Calculated properties

compound	symmetry	theory	result
CaCo2Si4O12	C2	r²SCAN+U	mean atoms-in-molecules (AIM) basin volume for Ca 11.2 Å^3; mean atoms-in-molecules (AIM) basin volume for Co 7.7 Å^3; mean atoms-in-molecules (AIM) basin volume for Si 2.8 Å^3; mean atoms-in-molecules (AIM) basin volume for O 14.4 Å^3
Sr2PdCuAl4	Amm2	r²SCAN	mean atoms-in-molecules (AIM) basin volume for Sr 20.7 Å^3; mean atoms-in-molecules (AIM) basin volume for Pd 33.8 Å^3; mean atoms-in-molecules (AIM) basin volume for Cu 27.2 Å^3; mean atoms-in-molecules (AIM) basin volume for Al 18.6 Å^3